First-principles data

compound; case; theory; remark; result
parallel-stacked bilayer MoS2 at the midpoint of the sliding path from AbA BcB to AbA CaC; under 4 GPa of vertical compressive stress, atomic planes lettered upward, capitals mark anions; HSE06-D3(BJ) on r²SCAN+rVV10 geometries; "not checked against measurements; sensitive to the layer spacing, which this method didn't relax"; ΔE (ΔH under pressure) vs. AbA BcB stacking 48.77 meV per unit cell
a parallel bilayer of H-MoTe2 midway between AbA BcB and AbA CaC stacking; under a vertical pressure of 0.5 GPa, sites lettered from the bottom, anions in capitals; LDA; not checked against measurements; "ΔE (ΔH under pressure) vs. AbA BcB stacking 32.23 meV per unit cell; interlayer separation measured between the facing planes of atoms 3.435 Å"